First-principles data

1. CoAsO₄ [C2/m, monoclinic]: vdW-DF2 structural energy difference relative to the P2/m form -0.45 meV/atom